a t-ZrO₂ (001) slab in vacuum (P42/nmc, 6 cation layers) (indexed on a 3.6 × 3.6 × 5.2 Å cell, with 2 × (O replaced by NH) on each face per 26 Å² cell) was studied in r2SCAN+rVV10 (remark: not checked against measurements), where its average bond length d_avg of surface O coordinated to 4 metal atoms equals 2.24 angstrom and its mean Bader charge of 4-coordinate oxygen at the surface equals -1.35 e.
Within rev-vdW-DF2//r2SCAN+rVV10, the reaction SiH2* → SiH* + H* (decomposition of an adsorbed fragment; the group's H moves to a surface Si atom that is bonded to its site) bridging neighbouring atoms of two dimers in one row (Si and Si) on otherwise adsorbate-free Si(001)-2×1 at −3.0% in-plane strain (2.22 nm² cell) (remark: r2SCAN+rVV10 missed its lab check on barriers; a spin crossing wasn't calculated; a state with two lone dangling bonds may have a lower, spin-polarized form) is found to have an energy barrier of 0.75 eV.
a shorted metal-ferroelectric-metal structure of Pca2_1 Hf₀.₅Zr₀.₅O₂(001) with Ta-terminated TaN(111) as top and bottom electrodes (6 cation planes thick, ordered alloy, rock-salt TaN strained to fit the film, abrupt single-domain model, polarization counted from cubic fluorite) was studied in spin-polarized r2SCAN+rVV10 on geometries relaxed without spin (remark: the same calculation in HSE06 missed its lab check; the film is so thin that its interfaces distort its middle; an electrode reconstructed), where its electron barrier Φ_e at the interface with negative bound polarization charge equals 1.09 eV, its φ_Bn at the interface where P points from the film into the electrode equals 1.65 eV, its hole Schottky barrier height with polarization pointing away from the interface equals 3.58 eV and its hole barrier Φ_h at the interface with positive bound polarization charge equals 3.02 eV.
Within DFT-PBEsol, wurtzite AlN with Zn on 8.33% of the cation sites and O on 8.33% of the anion sites (stress-free, one quasi-random Al44Zn4N44O4 cell) (remark: the same calculation in r2SCAN+rVV10 missed its lab check) is found to have a k_t² of 7.1 %.
Within DFT-r2SCAN, borosilicate glass with four B for every 15 Si, containing one interstitial Ru atom (charge +2, mean over cells' lowest sites) (remark: the glass is a bond-switching model) is found to have a Bader effective charge of Ru, positive for electron loss of 1.33 e and a net magnetic moment (spin) of 3 μ_B.
Within DFT-r2SCAN, wurtzite-type Al₀.₇₅Sc₀.₂₅N with yttrium substituted on 8.33% of the cation sites ((0001) film at -3% biaxial strain, one quasi-random Al32Sc12Y4N48 cell) (remark: the same calculation in r2SCAN+rVV10 missed its lab check) is found to have an ε_∞ perpendicular to c of 5.01 and an electronic contribution-only relative permittivity ε_∞,33, 3 ∥ c of 5.16.
Within ωB97M-V/SMD//B3LYP-D4, the second intermediate in the aqueous cleavage of the Mo-O bond of MoO2(OH)-OMoO2OH (a cluster model of MoO3) by HF with H3O⁺ (3 further explicit waters, etchant at 1 mol/L, its parts already together, a path on which the metal first binds the new group; at this point: with the bond whole and a new group other than water on the metal) is found to have a WBI of the Mo–O bond to the leaving group of 0.19, an IAO-derived charge of the molybdenum center of 1.93 e, an intrinsic atomic orbital (IAO) charge of the departing oxygen of -0.79 e and a Wiberg bond order (WBO) of the new molybdenum–fluorine bond of 0.63.
the gas-phase dissociation GeMe2I → GeMeI + CH3 was studied in PBE0-D3(BJ)//ωB97X-D3(BJ) (remark: not checked against measurements), where its bond cleavage energy at 0 K equals 1.80 eV.
Within rev-vdW-DF2, dissociation of adsorbed cyclo[C(CH₂CH₃)(O)CHCHCHCH] into cyclo[C(CH₂CH₃)(O)CCHCHCH]* and H* on Ru(101̄5) (remark: not checked against measurements) is found to have a reaction energy for separately adsorbed reactants and products of -0.14 eV.
the ligand-exchange pathway from MoCl₄ + Zn(C₂H₅)₂ to Mo(C₂H₅)Cl₃ + Zn(C₂H₅)Cl in the gas phase was studied in ωB97X-D3(BJ), where its length of the reacting Mo–Cl bond in the first reactant equals 2.22 angstrom, its MBO of the reacting Mo–Cl bond in reactant 1 equals 1.12, its q(Mo) (Hirshfeld, reactant 1) equals 0.61 e, its second reactant's reacting Zn–C bond length equals 1.96 angstrom, its Mayer bond index for the Zn-C bond that reacts in the second reactant equals 0.97 and its q(Zn) (Hirshfeld, second reactant) equals 0.48 e.
The band of the antisymmetric Si-Cl stretch of Cl bonded to Si (3 modes per cell) at the reacting site after the step O-H* + Si2Cl6 → O-Si(SiCl3)Cl2* + HCl (SiCl3 = trichlorosilyl) on amorphous SiO₂ surface with 4.1 OH groups per nm² (1.5 nm² cell) was studied in rev-vdW-DF2 (remark: not checked against measurements; one small patch, and a learned potential made the glass; the product may have lower forms), where its IR intensity per cell from the dynamic dipole normal to the surface equals 64 km/mol.
Within DFT-PBEsol, Mn migration by the vacancy mechanism in Au (Fm-3m) (path: the lowest for long-range travel, on Au's site, paired with a vacancy of Au) is found to have a migration barrier E_m of 0.83 eV.
Within ωB97M-V/SMD//B3LYP-D4, the reaction of Si(OH)₂F-H with F⁻ in water that breaks the Si–H bond (3 further explicit waters, etchant at 1 mol/L, associative path) (remark: this method missed its lab check) is found to have a G(reactant complex) − G(separated reactants) at 25 °C of 11.1 kJ/mol, a free energy of the Si–F bond-forming transition state TS1 relative to the isolated reactants at 25 °C of 16.3 kJ/mol, a ΔG for forming the first intermediate, an adduct, from the separate reactants at 25 °C of -0.5 kJ/mol, a relative free energy of TS2 at 25 °C (Si-H cleavage, separated reactants taken as zero) of 75.2 kJ/mol, a relative Gibbs energy ΔG of INT2 (bond cleaved, incoming group bound to the central atom, 25 °C, separated reactants as zero) of 61.8 kJ/mol and a ΔG‡ of TS3 (step with 2 H transfers) with respect to the separated reactants at 25 °C of 64.1 kJ/mol.
The recoil ejection of Al from the surface of AlN(101̄0) surface without adsorbates (kick along the outward normal to the Al atom, which has 3 Al-N bonds to the surface and lies 0.21 Å below the highest atom, 0.93 nm² cell at 0 K, one trajectory after a recoil of 13.92 eV) was studied in r2SCAN molecular dynamics, where its upward displacement of the Al atom at 5.49 fs equals 0.54 angstrom, its upward displacement of the Al atom at 11.51 fs equals 1.07 angstrom, its upward displacement of the Al atom at 17.22 fs equals 1.52 angstrom, its upward displacement of the Al atom at 25.21 fs equals 2.05 angstrom, its upward displacement of the Al atom at 34.24 fs equals 2.58 angstrom and its upward displacement of the Al atom at 42.66 fs equals 3.02 angstrom.
Within rev-vdW-DF2 on r2SCAN+rVV10 geometries, individual Al atom on a free-standing 1H-WSe₂ membrane with a hole of one W atom and the six Se atoms bonded to it (remark: the same calculation in r2SCAN+rVV10 missed its lab check; the empty opening is metastable) is found to have a maximum binding energy over all sites, relative to the free atom (positive = bound) of 5.98 eV and a lowest-energy-site energy with respect to an adatom on the pristine monolayer of -5.09 eV.
H₂SO₄-mediated Ge–O bond scission in the GeO₂ model cluster Ge(OH)₃-OGe(OH)₃ in water (3 further explicit waters, etchant at 1 mol/L, its parts already together, associative path) was studied in ωB97M-V/SMD//B3LYP-D4 (remark: this method missed its lab check), where its largest free energy barrier at 25 °C measured from the reactants or any preceding minimum equals 34.0 kJ/mol and its base-10 logarithm of the per-bond Eyring rate in s⁻¹ at 25 °C and a pre-associated etchant concentration of 1 mol L⁻¹ equals 6.8.